First-principles data

| Formula | Space group | Theory | Electron effective mass m* [mₑ] |
|---|---|---|---|
| Zr3Pd4Bi4 | I-42m | HSE06 hybrid DFT | 0.25 |